{"compound": "(10-10)-cut slab of B4 (wurtzite, P63mc) ZnO with 6 cationic layers and vacuum on both sides", "system": "2×1 cell, bare, 1 Ca_Zn per 34 Å² cell, dopants in the middle layers", "method": "r²SCAN+rVV10", "remark": "not checked against measurements", "effective coordination number averaged over Ca sites": 4.0, "⟨d_bond⟩ of Ca [angstrom]": 2.199, "average Bader effective charge of Ca [e]": 1.54, "average change in bond vectors far from the dopants [angstrom]": 0.03}